{"compound": "tetragonal BaAl2Te4(100)", "space_group": "P4/nbm, #125", "system": "film 16.9 angstroms in thickness", "method": "HISS", "calculated E_gap [eV]": 2.86}
{"compound": "cubic CoIn4", "space_group": "Pm-3m, #221", "method": "DFT-PBEsol", "formation energy per atom [eV atom⁻¹]": 0.06}
{"compound": "hexagonal cesium bromide(11-20)", "space_group": "P63/mmc, #194", "system": "film 12.4 angstroms in thickness", "method": "HSE12", "ionisation energy [eV]": 6.05, "observed": "CsBr (Pm-3m): ionisation energy = 7.29 eV (photoelectric threshold)"}
{"compound": "trigonal Sc10Sn3Sb3", "space_group": "P31m, #157", "system": "aluminum at the antimony position (AlSb), 1/9 substitution", "method": "r2SCAN+D3(BJ)", "substitution energy E_sub [eV]": 1.49}
{"compound": "orthorhombic Zr2CuAg3Si4", "space_group": "C222, #21", "method": "DFT (r2SCAN)", "average distance from Ag to its 8 nearest neighbors [Å]": 2.634}
{"compound": "trigonal SrHfB2C2", "space_group": "P-3m1, #164", "method": "PET-MAD-S 1.6 (machine-learned potential)", "wavenumber of the lowest-lying optical phonon at the Brillouin zone centre (negative if imaginary) [1/cm]": 124.3}
{"compound": "monoclinic CdHgZn2Te4", "space_group": "Cm, #8", "method": "DFT (r2SCAN)", "formation energy per atom [eV atom⁻¹]": -0.45}
{"compound": "orthorhombic Ba2PbF6", "space_group": "Immm, #71", "method": "DFT-PBEsol", "formation energy per atom [eV atom⁻¹]": -3.38}
{"compound": "tetragonal Hf2Pt2InSb", "space_group": "I-42d, #122", "method": "r2SCAN+D3(BJ)", "formation energy per atom [eV atom⁻¹]": -1.03}
{"compound": "orthorhombic pentatantalum trisilicide", "space_group": "Fmmm, #69", "system": "iron at the silicon position (FeSi) (10-fold site), 1/12 substitution", "method": "DFT (r2SCAN)", "N(E) within ~0.4 eV of EF [states/eV per atom]": 0.350, "spin polarisation near the Fermi level [%]": -16.80, "total magnetic moment per cell [Bohr magnetons]": 2.821, "maximum local spin moment [Bohr magnetons]": 2.651}
{"compound": "KLi2Sb", "space_group": "Pmmn", "method": "DFT (r2SCAN)", "volume per atom [Å³ per atom]": 27.6}
{"compound": "Ca3Ir2B", "space_group": "C2/c", "system": "(100) surface, 4.5 Å film", "method": "DFT (r2SCAN)", "WF [eV]": 3.18}
{"compound": "cubic CuInSn(110)", "space_group": "F-43m, #216", "system": "film 13.4 angstroms in thickness", "method": "DFT (r2SCAN)", "N(E) within ~0.2 eV of EF [states/eV per atom]": 0.298}
{"compound": "triclinic InGaB2As4", "space_group": "P1, #1", "method": "DFT-PBEsol", "remark": "doubtful: it relaxed to a cell whose proportions differ from the given one's by over 8%", "calculated direct gap Eg,dir [eV]": 0.109}
{"compound": "Y8CoAg2", "space_group": "C2/m", "method": "WC", "N(E) within ~0.4 eV of EF [states/eV per atom]": 0.978}
{"compound": "MgSc2Pd3", "space_group": "P4/mmm", "system": "(101) surface, 9.3 Å film", "method": "MACE-MPA-0 (machine-learned potential)", "γ_surf [J/m²]": 1.37}
{"compound": "monoclinic InAl4P2As3(010)", "space_group": "Cm, #8", "system": "film 4.0 angstroms in thickness", "method": "r2SCAN+D3(BJ)", "electron affinity (EA) [eV]": 3.60}
{"compound": "Cu2NiZnTe4", "space_group": "I-42m", "system": "Li substituting for Cu, 1 in 8", "method": "DFT-PBEsol", "substitution energy E_sub [eV]": -0.81}
{"compound": "tetragonal Ti2WNi", "space_group": "P4/mmm, #123", "method": "DFT-PBEsol", "formation energy per atom [eV atom⁻¹]": -0.22}
{"compound": "triclinic Ga6AlAs5Sb2", "space_group": "P1, #1", "system": "selenium at the antimony position (SeSb) (next to 3 Al and 1 Ga), 1/6 substitution", "method": "hybrid DFT (HSE06)", "calculated maximum gap around the Fermi energy [eV]": 0.551, "calculated HOMO-LUMO energy gap ΔEHL [eV]": 0.000}
{"compound": "orthorhombic InGa4N5", "space_group": "Imm2, #44", "system": "carbon at the nitrogen position (CN) (next to 2 Ga and 2 In), 1/15 substitution", "method": "MACE-MPA-0 (machine-learned potential)", "substitution energy E_sub [eV]": 2.27}
{"compound": "tetragonal WMoCuAl5", "space_group": "P4/mmm, #123", "method": "DFT (r2SCAN)", "unit cell dimension a [Å]": 3.754, "c [Å]": 8.219}
{"compound": "rhombohedral Sc4Pt2AgZn(11-20)", "space_group": "R-3m, #166", "system": "film 11.6 angstroms in thickness", "method": "DFT-PBEsol", "N(E) within ~0.2 eV of EF [states/eV per atom]": 0.736}
{"compound": "tetragonal ZrMn2P2(100)", "space_group": "I4/mmm, #139", "system": "film 3.8 angstroms in thickness", "method": "DFT-PBEsol", "WF [eV]": 4.68}
{"compound": "Zr6NbBi", "space_group": "Amm2", "method": "DFT (r2SCAN)", "bulk modulus K [GPa]": 98}
{"compound": "tetragonal Ag2TlInS4", "space_group": "I-4, #82", "method": "M06-SX", "conduction-band effective mass [m_e]": 0.13}
{"compound": "In3AlP2As2", "space_group": "C2", "system": "neutral As vacancy, 32-atom cell, from the pure elements", "method": "r2SCAN+D4", "defect formation energy [eV]": 3.12}
{"compound": "cubic antiperovskite Sr3NBi", "system": "phosphorus at the nitrogen position (PN), 1/7 substitution", "method": "r2SCAN+D3(BJ)-ATM", "substitution energy E_sub [eV]": 0.17}
{"compound": "orthorhombic GeSiC2(100)", "space_group": "Ama2, #40", "system": "film 10.6 angstroms in thickness", "method": "rMS-RPBEl", "remark": "doubtful: it includes the strain energy of another functional's geometry", "γ_surf [J/m²]": -0.24}
{"compound": "rhombohedral SrAg6F8", "space_group": "R-3, #148", "system": "neutral missing fluorine atom (VF) (7-fold site), 30-atom simulation cell, with respect to the elemental phases", "method": "DFT-PBEsol", "defect formation energy [eV]": 2.31}
{"compound": "monoclinic Ag5Cd", "space_group": "C2/m, #12", "method": "DFT (r2SCAN)", "volume per atom [Å³ per atom]": 17.8}
{"compound": "monoclinic ScAu5(010)", "space_group": "C2/m, #12", "system": "film 8.1 angstroms in thickness", "method": "MS1", "remark": "doubtful: it includes the strain energy of another functional's geometry", "γ_surf [J/m²]": 1.25}